GFN1-xTB (tight binding) run on WMoS3Se (P3m1, no. 156), +1.6% biaxial strain in the (0001) plane, other dimensions held (remark: doubtful: it relaxed to a cell whose proportions differ from the given one's by over 8%) finished: computed energy gap = 0.42 eV